First-principles data

bare W(110) versus amorphous HfO2 with 6.7 OH per nm², initial uptake of MoO2Cl2 after the inhibitor 3-hexyne (100 Pa; a full layer wherever it stays), precursor at 10 Pa by transition-state theory on rev-vdW-DF2//r2SCAN+rVV10 (no better than guessing on published processes) (remark: this method missed its lab check on sticking probabilities; first steps on ideal surfaces, not a film's selectivity; one patch of a glass that a learned potential made; this approach missed its lab check on selectivity; uptake on W(110) is rough) -> log10 of the uptake rate on W(110) over that on HfO2 (250 °C) -6.7, log10 of the uptake rate on W(110) over that on HfO2 (400 °C) -6.1, log10 of the uptake rate on W(110) over that on HfO2 (550 °C) -5.5